DFT results

r2SCAN+D3(BJ)-ATM predicts that Hf₃ZnO [Cmcm] has a cell volume per atom of 16 Å3/atom. OFR2 predicts that SrCaY4O8 [F-43m] has a cell volume per atom of 16 Å3/atom.